Within r2SCAN+U, HfO₅Ti₂ (Cc) is found to have a volumetric mass density of 6.46 g/cm³ and a decomposition energy (negative if stable) of 43 meV atom⁻¹.
Co₂O₅Sb₂ (P1) was studied in r2SCAN+U+rVV10, where its volumetric mass density equals 5.23 g/cm³ and its decomposition energy (negative if stable) equals 103 meV atom⁻¹.
Within r2SCAN+rVV10, GeInSe (R3̄m) is found to have a volumetric mass density of 5.41 g/cm³, a decomposition energy (negative if stable) of 6 meV atom⁻¹ and a cohesive energy E_c of 3.57 eV/atom.
Within r2SCAN+rVV10, NbVO4F2 (Pmn21) (no spin) is found to have a volumetric mass density of 3.97 g/cm³ and a cohesive energy E_c of 5.95 eV/atom.
Ta2Bi2O (P1) was studied in r2SCAN+rVV10, where its volumetric mass density equals 11.42 g/cm³, its decomposition energy (negative if stable) equals 111 meV atom⁻¹, its cohesive energy E_c equals 5.71 eV/atom and its N(E_F) equals 0.41 per eV per atom.
ZrNb3Mn4Sb4 (P-43m) was studied in PBEsol, where its volumetric mass density equals 8.16 g/cm³, its decomposition energy (negative if stable) equals 167 meV atom⁻¹ and its N(E_F) equals 0.52 per eV per atom.
Within r2SCAN+rVV10, ZrWO5 (Pnma) is found to have a volumetric mass density of 4.36 g/cm³, a decomposition energy (negative if stable) of 105 meV atom⁻¹ and a cohesive energy E_c of 6.95 eV/atom.
Zn3O2 (P-4m2) was studied in r2SCAN, where its volumetric mass density equals 6.14 g/cm³, its decomposition energy (negative if stable) equals 33 meV atom⁻¹, its cohesive energy E_c equals 3.30 eV/atom and its N(E_F) equals 0.06 per eV per atom.